DFT results

## YAM (yttrium aluminum monoclinic), V_Al defect, crystallographic site 4e, x/a = 0.09, y/b = 0.68, z/c = 0.38
r2SCAN with HSE06 band edges results
E(+3/+2) - E_VBM: 0.57 eV
E_CBM - E(+3/+2): 5.56 eV
E(+2/+1) - E_VBM: 1.30 eV
E_CBM - E(+2/+1): 4.82 eV
E(+1/0) - E_VBM: 1.72 eV
E_CBM - E(+1/0): 4.41 eV

## C4H2Cl2N4O2 in C2/c, V_H defect, 8f lattice site located at 0.1, 0.07, 0.01
r2SCAN+rVV10 with HSE06 band edges results
E(+1/0) - E_VBM: 1.94 eV
E_CBM - E(+1/0): 1.56 eV
E(0/-1) - E_VBM: 2.07 eV
E_CBM - E(0/-1): 1.43 eV